With r2SCAN+rVV10, we obtain for the band of the torsion of OH bonded to Si (one mode per cell) at the reacting site after the step O-Si(SiCl3)Cl2* + H2O → O-Si(SiCl3)Cl(OH)* + HCl (earlier: Si2Cl6 binds at O-H and loses Cl as HCl; SiCl3 = trichlorosilyl) on amorphous InGaZnO4 with 6.9 OH per nm² (1.2 nm² cell) (remark: such values missed their lab check in r2SCAN+rVV10; one small patch, and a learned potential made the glass; the product may have lower forms) a harmonic normal-mode frequency of 795 cm^-1 and a vibrational wavenumber in the harmonic approximation with hydrogen exchanged for deuterium of 580 cm^-1. Calculations on the band of the symmetric N-H stretch of NH2 bonded to two Ru (2 modes per cell) at the reacting site after the step N2H4 → NH2* + NH2* (N2H4 dissociates at its N-N bond) on clean (0001) surface of ruthenium (slab model with a cell area of 1.0 nm²) with GGA-PBEsol (remark: such values missed their lab check in r2SCAN+rVV10; the product may have lower forms) yield a harmonic freq. (intensity-weighted avg.) of 3315 cm^-1.